Simulation summary

Formula, Space group, System, Method, Remark, Result
tetragonal ordered La3Zn2Al0.5In0.5, I4/mmm, -, SevenNet-l3i5 (machine-learned potential), -, elastic stiffness constant C44 28.00 GPa; polycrystalline Poisson's ratio ν (Hill average) 0.353; isotropic aggregate V_P 3.324 km/s; polycrystalline transverse sound velocity 1.584 km/s; Debye characteristic temperature from elastic data 175.8 K
monoclinic magnesium metavanadate, C2/m, under 4 GPa, PBEsol, -, calculated E_g 2.49 eV
orthorhombic Ti3MoSi2, Fmm2, -, vdW-DF3-opt2, -, DOS within ~0.2 eV of E_F 0.772 states/eV per atom
Nb4C2SeSTe2, Cm, +1.5% biaxial strain in the (100) plane, rVV10, -, calculated E_g 0.00 eV
tetragonal Sc4Co, I4/m, +0.5% (100) biaxial strain, r2SCAN, without LO-TO splitting, top zone-centre optical mode 234 cm⁻¹
beta1-Cu3Al, Fm-3m, +1.5% [111] uniaxial strain, PBEsol, -, calculated E_g 0.00 eV
orthorhombic PbSO, P21212, -, HSE12, -, calculated E_g 0.00 eV
tetragonal Sr2CaAl, P4mm, -, HISS, -, calculated E_g 0.00 eV
BaAl2S4, I422, -, r2SCAN, doubtful: two programs disagree under PBEsol, hole effective mass m_h* harmonically averaged over directions 1.800 m_0
hexagonal KLaO2, P63/mmc, -, SevenNet-l3i5 (machine-learned potential), without LO-TO splitting, top zone-centre optical mode 406 cm⁻¹
rhombohedral Na2TaBiO6, R3, -0.8% (0001) biaxial strain, DD-r²SCANH, -, calculated E_g 3.41 eV
orthorhombic ZrTi2Ag3Zn3In3, Cmm2, -, MACE-MPA-0 (machine-learned potential), -, Voigt–Reuss–Hill shear modulus 29.11 GPa; Hill-averaged Young's modulus 78.15 GPa; largest normal-mode wavenumber at the simulation cell's Brillouin-zone center 183.9 cm⁻¹; alloy formation enthalpy from the P4mm parent compounds TiAgZnIn and ZrAgZnIn 4.199 meV atom⁻¹; polycrystalline Poisson's ratio ν (Hill average) 0.342; isotropic aggregate V_P 3.901 km/s
rhombohedral ordered CdS0.4Se0.4Te0.2, R3m, -, Stillinger-Weber (force field), -, elastic stiffness constant C44 28.88 GPa; polycrystalline Poisson's ratio ν (Hill average) 0.259; isotropic aggregate V_P 4.138 km/s; polycrystalline transverse sound velocity 2.361 km/s; Debye characteristic temperature from elastic data 258.3 K
monoclinic ordered GeS0.2Se0.2Te0.6, Cm, "under biaxial strain of +2% in the (001) plane, other dimensions fixed", PBEsol, without LO-TO splitting, top zone-centre optical mode 234 cm⁻¹
Cu2InGaSe2S2, Fmm2, -2.25% uniaxial strain along [010], PBEsol, -, V/N 20.8 Å³/atom
tetragonal AgHg2BSe4, I-4, -, PET-OMat-S (machine-learned potential), -, formation energy -0.12 eV atom⁻¹